Simulation summary

- ZrO2 in Pca21, (010) surface, 15.2 Å film: r²SCAN ionisation energy 7.32 eV
- WSSe in P-3m1, two-dimensional (2D) nanosheet, 2L: r²SCAN ionisation energy 4.65 eV
- YSc2N3 (yttrium scandium nitride) in I4/mmm, (110) surface, 9.3 Å thick film: HSE ionisation energy 3.67 eV
- (100)-oriented CdZn2S2Se surface in I-4m2, 9.9 Å thick film: LDA ionisation energy 5.84 eV
- (100)-oriented zirconium titanate surface in Pmma, 3.9 Å thick film: r²SCAN ionisation energy 7.40 eV
- antimony(III) selenide, two-dimensional (2D) nanosheet: WC ionisation energy 5.21 eV
- InGaSe2 (indium gallium selenide) in Pm, two-dimensional (2D) nanosheet, 1L: rVV10 ionisation energy 6.03 eV
- (001)-oriented SnGeO4 surface in P-421m, 6.1 Å thick film: GGA-PBE ionisation energy 7.85 eV